the scandium niobium oxide ScNb3O6 (P-62m, hexagonal) was studied in r2SCANh, of the electrons alone, at long wavelengths, where its birefringence δ equals 1.163 and its refractive index n equals 2.971.

Within HSE06, of the electrons alone, at long wavelengths, the sodium nickel carbide Na2NiC4 (C2/m, monoclinic) is found to have a birefringence δ of 0.609 and a refractive index n of 2.055.

InSi2P (P2_1/m, monoclinic) was studied in r2SCAN, of the electrons alone, at long wavelengths, where its birefringence δ equals 0.197 and its refractive index n equals 3.349.

Within r2SCAN, of the electrons alone, at long wavelengths, Ba2HfZrO6 (Fm-3m) is found to have a birefringence δ of 0.000 and a refractive index n of 2.100.

Within r2SCAN, of the electrons alone, at long wavelengths, the manganese zinc phosphide MnZnP7 (P1, triclinic) is found to have a birefringence δ of 0.276 and a refractive index n of 4.165.

Within r2SCANh, of the electrons alone, at long wavelengths, ordered Ba0.5Sr0.5ZrS3 (Pmc2_1, orthorhombic) is found to have a birefringence δ of 0.042 and a refractive index n of 2.730.

the lanthanum copper oxide La2Cu2O5 (Pbam, orthorhombic) was studied in HSE06, on the structure from r2SCAN+U, of the electrons alone, at long wavelengths, where its birefringence δ equals 0.179 and its refractive index n equals 2.299.

barium metaniobate (BaNb2O6) (Cm, monoclinic) was studied in r2SCAN, of the electrons alone, at long wavelengths, where its birefringence δ equals 0.136 and its refractive index n equals 2.240.

the titanium tantalum vanadium oxide TiTaVO6 (P4_2nm, tetragonal) was studied in HSE06, on the structure from r2SCAN, of the electrons alone, at long wavelengths, where its birefringence δ equals 0.130 and its refractive index n equals 2.334.

cubic hafnium vanadate (Pa-3, cubic) was studied in r2SCAN+U, of the electrons alone, at long wavelengths, where its birefringence δ equals 0.000 and its refractive index n equals 1.942.

Within r2SCANh, of the electrons alone, at long wavelengths, CsAlO2 (Fd-3m) is found to have a birefringence δ of 0.000 and a refractive index n of 1.734.

Within PBEsol+U, of the electrons alone, at long wavelengths, chromium(III) tantalate (CrTaO4) (P-42_1m, tetragonal) is found to have a birefringence δ of 0.128 and a refractive index n of 2.467.

MnSiP5 (C2/m, monoclinic) was studied in r2SCAN, of the electrons alone, at long wavelengths, where its birefringence δ equals 0.063 and its refractive index n equals 4.079.

the lanthanum aluminum nitride LaAlN2 (P3_121, trigonal) was studied in r2SCAN, of the electrons alone, at long wavelengths, where its birefringence δ equals 0.071 and its refractive index n equals 2.493.

the magnesium tantalum nitride Mg2TaN3 (Cmc2_1, orthorhombic) was studied in r2SCAN, of the electrons alone, at long wavelengths, where its birefringence δ equals 0.084 and its refractive index n equals 2.212.

Within r2SCAN, of the electrons alone, at long wavelengths, BeB2S4 (Pc, monoclinic) is found to have a birefringence δ of 0.037 and a refractive index n of 2.454.